Compound; Space group; System; Functional; Remark; Result
Ni2Al3; P-3m1; dissolved Fe, rich limits set by the pure elements or spontaneous vacancies, ignoring other compounds; r²SCAN; "this method missed its lab check; this route is in doubt"; "equilibrium activation energy of diffusion by Ni vacancies, from its most stable site (Ni-rich) 5.47 eV; equilibrium activation energy of diffusion by Ni vacancies, from its most stable site (Al-rich) 2.86 eV"
nickel monosilicide (NiSi); Pnma; solute Rh atoms, rich limits set by the pure elements or spontaneous vacancies, ignoring other compounds; r²SCAN; this method missed its lab check; "equilibrium activation energy of diffusion by Ni vacancies, from its most stable site (Ni-rich) 4.67 eV; equilibrium activation energy of diffusion by Ni vacancies, from its most stable site (Si-rich) 3.72 eV"
NiAl; Pm-3m; dissolved Sb, rich limits set by the pure elements or spontaneous vacancies, ignoring other compounds; PBEsol on r2SCAN geometries; "the same calculation in r2SCAN missed its lab check; may not be converged with the cell's size; this route is in doubt"; "equilibrium activation energy of diffusion by Ni vacancies, from its most stable site (Ni-rich) 6.36 eV; equilibrium activation energy of diffusion by Ni vacancies, from its most stable site (Al-rich) 3.00 eV"
Ni3Si; Pm-3m; dissolved Ta, rich limits set by the pure elements or spontaneous vacancies, ignoring other compounds; PBEsol on r2SCAN geometries; "the same calculation in r2SCAN missed its lab check; this route is in doubt"; "equilibrium activation energy of diffusion by Ni vacancies, from its most stable site (Ni-rich) 4.83 eV; equilibrium activation energy of diffusion by Ni vacancies, from its most stable site (Si-rich) 1.75 eV"